{"compound": "the gas-phase reaction Ti(N(CH3)2)4 → Ti(CH3NCH2)(N(CH3)2)2 + HN(CH3)2", "method": "optB88-vdW//PBE0-D3(BJ)", "remark": "not checked against measurements", "enthalpy of reaction at 298 K [kJ/mol]": 215.3}
{"compound": "SnO2:W (P42/mnm, 4.17% of the Sn sublattice, [W] = 1.1×10²¹ cm⁻³)", "system": "neutral dopants arranged periodically, fixed undoped r2SCAN cell, without spin-orbit interaction", "method": "TASK on r²SCAN geometries", "remark": "not checked against measurements; dopant states pin the Fermi level, so the carrier count is an estimate", "total moment μ_tot per dopant [μB]": 1.52, "on-site magnetic moment of tungsten [μB]": 1.27, "spin moment on the atoms adjacent to W [μB]": -0.16}